{"formula": "half-Heusler ErNiSb", "case": "hole transport", "xc": "r2SCAN with spin–orbit coupling", "remark": "The undoped crystal's own electrons and holes change the coefficient by 10 μV/K or more up to 10¹⁹ per cm³ at 600 K and up to 10²⁰ at 900 K, and the second set's often at heavier doping and lower temperature too. Those values hang on the gap, and on giving electrons and holes the same relaxation time. In the DFT code and without spin-orbit coupling, HSE06 gives these bands a gap of 0.42 eV", "Seebeck coefficient at 900 K and a carrier concentration of 1e+18 cm⁻³ [μV K⁻¹]": 37, "Seebeck coefficient at 900 K and a carrier concentration of 1e+19 cm⁻³ [μV K⁻¹]": 102, "Seebeck coefficient at 900 K and a carrier concentration of 1e+20 cm⁻³ [μV K⁻¹]": 222, "Seebeck coefficient at 900 K and a carrier concentration of 1e+21 cm⁻³ [μV K⁻¹]": 93}
{"formula": "SiSeS", "sg": "#46", "case": "conduction electrons", "xc": "r2SCAN with spin–orbit coupling", "Seebeck coefficient at 300 K and a carrier concentration of 1e+18 cm⁻³ [μV K⁻¹]": -522, "Seebeck coefficient at 300 K and a carrier concentration of 1e+19 cm⁻³ [μV K⁻¹]": -324, "Seebeck coefficient at 300 K and a carrier concentration of 1e+20 cm⁻³ [μV K⁻¹]": -139, "Seebeck coefficient at 300 K and a carrier concentration of 1e+21 cm⁻³ [μV K⁻¹]": -35}
{"formula": "ZrP₂Se₆", "sg": "#146", "case": "at 300 K", "xc": "r2SCAN+rVV10", "frequency ω at which the normalized cumulative κL reaches 50% [1/cm]": 31, "frequency ω at which the normalized cumulative κL reaches 90% [1/cm]": 82}
{"formula": "LiCaSn", "sg": "#187", "xc": "PBEsol with spin–orbit coupling", "plasma frequency ωp [eV]": 2.4, "⟨v_F²⟩^(1/2) [×10⁶ m/s]": 0.39, "D(EF) including both spins [per eV per atom]": 0.34, "λ": 0.27, "transport electron-phonon coupling constant": 0.30, "phonon energy at which the cumulative transport electron-phonon coupling reaches half its total [meV]": 12}